1. AlHCl* → AlH* + Cl* on Al/Ir-terminated IrAl(110): harmonic transition-state theory on RPBE//rev-vdW-DF2 log10 k_b (s⁻¹ per site, unit coverages) at 300 °C 11.7